Computed values

r2SCAN+rVV10 predicts that C14H14Cl2N4Pb (P2/c, #13) has a shortest C–H distance of 1.08 Å, a shortest C–N distance of 1.30 Å, a shortest C–C bond length of 1.38 Å, a shortest H–Cl distance of 2.56 Å and a shortest Pb–N distance of 2.66 Å. r2SCAN predicts that FeNiP (P-62m, #189) has a shortest Ni–P distance of 2.20 Å and a shortest Fe–P distance of 2.36 Å. r2SCAN predicts that HfTiN2 (I41/amd, #141) has a shortest Ti–N distance of 2.18 Å and a shortest Hf–N distance of 2.20 Å. r2SCAN predicts that stannite Cu2ZnGeSe4 has a shortest Cu–Se distance of 2.39 Å, a shortest Ge–Se distance of 2.41 Å and a shortest Zn–Se distance of 2.48 Å. r2SCAN predicts that YbRh (Pm-3m, #221) has a shortest Yb–Rh distance of 2.91 Å. r2SCAN+rVV10 predicts that Sr2CuSi (R3m, #160) has a shortest Cu–Si distance of 2.43 Å, a shortest Sr–Cu distance of 3.20 Å and a shortest Sr–Si distance of 3.20 Å. r2SCAN gives ScTi3N4 (Cmmm, #65) a shortest Ti–N distance of 2.11 Å and a shortest Sc–N distance of 2.18 Å. r2SCAN+rVV10 predicts that AsP3 (Pm, #6) has a shortest P–P bond length of 2.27 Å and a shortest As–P distance of 2.39 Å. r2SCAN gives SrFe2P2 (I4/mmm, #139) a shortest Fe–P distance of 2.29 Å and a shortest Sr–P distance of 3.24 Å. r2SCAN+rVV10 gives CaHgI4 (P2/m) a shortest Hg–I distance of 3.02 Å and a shortest Ca–I distance of 3.10 Å. r2SCAN+rVV10 predicts that PdIrTe4 (P2/m, #10) has a shortest Ir–Te distance of 2.64 Å and a shortest Pd–Te distance of 2.68 Å. r2SCAN predicts that RhSn (P213, #198) has a shortest Rh–Sn distance of 2.69 Å. r2SCAN predicts that inverse spinel Zn2SnO4 (Imma, #74) has a shortest Zn–O distance of 1.98 Å and a shortest Sn–O distance of 2.04 Å. r2SCAN+rVV10 gives alpha-GeTe (R3m, #160) a shortest Ge–Te distance of 2.81 Å. r2SCAN+U+rVV10 predicts that Mn2BrCl3 (C2/m, #12) has a shortest Mn–Cl distance of 2.52 Å and a shortest Mn–Br distance of 2.67 Å. r2SCAN+rVV10 predicts that RbTl2CuO2 (Pnnm, #58) has a shortest Cu–O distance of 1.79 Å, a shortest Tl–O distance of 2.36 Å and a shortest Rb–O distance of 2.84 Å.